Simulation summary

| crystal | case | method | mean qB(Ca) [e] | mean qB(Hf) [e] | mean qB(O) [e] |
|---|---|---|---|---|---|
| polar o-phase HfO2 (Pca2_1) doped with Ca on 3.12% of cation sites, with 1.56% of the O sites vacant for charge compensation and a further 3.12% vacant uncompensated | cell and ions relaxed to zero stress, single Hf31CaO61 SQS cell | r2SCAN+rVV10 | 1.57 | 2.65 | -1.37 |